Q: What does ωB97M-V/SMD//B3LYP-D4 with no outer waters give for [Zn(C4H5O6)(H2O)4]+ (solvent: water) (octahedral, singlet, ligand bound by 1 alcohol OH and 1 carboxyl O, protonated at alcohol O, carboxyl O and coordinated alcohol O; ligand, in any protonation state: L-tartrate)?
A: The Wiberg bond order of the Zn–O(carboxyl) bond is 0.14, the Wiberg bond order from Zn to the ligand's alcohol OH is 0.09, the smallest Zn–O(water) Wiberg bond index (WBI) is 0.10 and the max. WBI(Zn–OH2) is 0.11.